MoN₂Ti (P-6m2, No. 187), S incorporated on the N sublattice, 1 of 18 replaced by DFT (LDA) (remark: doubtful: it includes the strain energy of another functional's geometry) → energy of substitution 3.53 eV
CsCl-type CuY(110) slab, slab thickness = 9.7 Å by DFT-PBEsol → mean NN distance 2.801 angstrom, distance between the top and bottom atomic planes of the slab 7.418 angstrom, shortest interatomic distance 2.782 angstrom
TiP-type hafnium phosphide (P6₃/mmc, No. 194), Se incorporated on the P sublattice (site 2 of 2), 1 of 16 replaced by r2SCAN+D3(BJ)-ATM+SOC (remark: doubtful: it includes the strain energy of another functional's geometry) → energy of substitution 0.99 eV
Mg₃NP(100) slab (Pnma, No. 62), slab thickness = 5.9 Å by DFT (LDA) (remark: doubtful: it includes the strain energy of another functional's geometry) → E_surf 1.27 J m-2
Ti3VCo8Sn4 (Pm-3m) by MACE-MPA-0 (machine-learned potential) → K0 170 GPa
CuPt-ordered InAlP2 (R3m) by GFN1-xTB (tight binding) → elastic stiffness c44 25.06 GPa
rock-salt zirconium nitride(001) slab (Fm-3m, No. 225), slab thickness = 13.8 Å by DFT-PBEsol (remark: doubtful: it includes the strain energy of another functional's geometry) → E_surf 1.72 J m-2
Al₂CuPt (P4/mmm, No. 123), Ir incorporated on the Pt sublattice, doped with 12.5% iridium by DFT-PBEsol → cell parameter a 4.073 angstrom, c lattice constant 3.284 angstrom, average distance from the impurity site to the 12 nearest atoms 2.692 angstrom, change in average atomic volume -0.345 %
CoB (cobalt monoboride) (Pnma, No. 62), (001)-oriented surface, slab thickness = 5.8 Å by MACE-MPA-0 (machine-learned potential) → E_surf 2.54 J m-2
InAlN2 (Pmn21), (100) surface, 4.9 Å film by DFT-PBEsol → electron affinity χ 4.47 eV
zinc-blende GaSb (F-43m) by DFT-PBE → cell volume per atom 30.0 A^3/atom
ThCr2Si2-type As₂BaPd₂ by PET-OMat-S (machine-learned potential) → formation enthalpy -0.74 eV/atom
CdSSe₂Zn₂ (Cm, No. 8) by DFT-PBE → shortest interatomic distance 2.357 angstrom
NiCuAl (Cm), (010) surface, 5.5 Å film by DFT-PBE → calculated bandgap energy 0.00 eV
Na2TaNbO6 (R3) by SevenNet-0 (machine-learned potential) → modulus of rigidity (Hill average) 51.33 GPa, Young's modulus E in the Hill approximation 133.4 GPa, elastic stiffness c11 199.0 GPa, elastic stiffness c12 70.31 GPa, elastic stiffness c13 69.12 GPa, elastic stiffness c33 184.4 GPa
zinc-blende InP (F-43m), (110) surface, 8.4 Å film by PBE+D3(BJ) → electron affinity χ 4.04 eV [experiment: electron affinity 4.38 eV (single crystal, (110) face, photoelectric threshold minus gap)]